Calculated properties

formula & case & theory & remark & result \\
\hline
monoclinic zirconium oxide & pair made of Si at the Zr position and Si at the Zr position (Si_{Zr}–Si_{Zr}), spin-1/2 center with charge +1 and roughly C1 symmetry & DD-PBE0 on HSE06 geometries & - & total spin population on the O atoms 1.02 electrons; total spin population on the Si atoms 0.00 electrons; total spin population on the Zr atoms -0.02 electrons \\
anatase titania & Y at the Ti position (Y_{Ti}), charge state 0, total spin 1/2, approximate point group C2v & DD-PBE0 on HSE06 geometries & a lower, rearranged state exists & total spin population on the O atoms 1.05 electrons; total spin population on the Ti atoms -0.05 electrons; total spin population on the Y atoms 0.00 electrons \\
rutile stannic oxide & vanadium at the Sn position, charge 0, spin 1/2, about D2h symmetry & PBEsol on HSE06 geometries & - & total spin population on the O atoms 0.04 electrons; total spin population on the Sn atoms 0.12 electrons; total spin population on the V atoms 0.84 electrons \\